{"formula": "second transition state in the aqueous cleavage of the Al-N bond of [Al(OH)3-NH2]⁻ (a cluster model of AlN in an alkali) by F⁻", "case": "3 further explicit waters, etchant at 1 mol/L, a path on which the metal first binds the new group; at this point: Al-N breaks", "xc": "ωB97M-V/SMD//B3LYP-D4", "remark": "continuum solvation is poor at so high a charge", "Al(central)–N(leaving) Wiberg index": 0.14, "charge of the central Al in Knizia's intrinsic atomic orbital scheme [e]": 1.47, "intrinsic atomic orbital (IAO) charge of the departing nitrogen [e]": -0.83}
{"formula": "second transition state in the aqueous cleavage of the Al-N bond of [Al(OH)3-NH2]⁻ (a cluster model of AlN in an alkali) by H3PO4", "case": "3 further explicit waters, etchant at 1 mol/L, a path on which the metal first binds the new group; at this point: Al-N breaks", "xc": "ωB97M-V/SMD//B3LYP-D4", "Al(central)–N(leaving) Wiberg index": 0.09, "charge of the central Al in Knizia's intrinsic atomic orbital scheme [e]": 1.48, "intrinsic atomic orbital (IAO) charge of the departing nitrogen [e]": -0.85}